Computed values

At the LAK with a full core hole on r2SCAN geometries level, an O atom (of a hydroxyl; neighbours In at 2.14 Å (which has 6 O), Zn at 2.21 Å (6 O); H at 0.981 Å; 0.98 Å from the defect) at interstitial H (charge +1; as a hydroxyl; nearest metals Zn at 2.5 Å, Zn at 2.5 Å, In at 2.6 Å, In at 2.8 Å and In at 3.1 Å) in InGaZnO4 (amorphous) (1 eV broadening, energy scale calibrated to ZnO's measured peak) (remark: such values missed their lab check; a learned potential made the glass; includes a lasting rearrangement of the glass) shows a X-ray absorption onset E_onset at the O K edge (0.25 Mb criterion) of 532.44 eV, a center of gravity of the O K-edge absorption from 528 to 548 eV of 538.99 eV, an O K-edge XAS peak position (1st of 2 peaks) of 535.8 eV and an absorption peak position E_peak at the O K edge (peak 2 of 2) of 538.4 eV.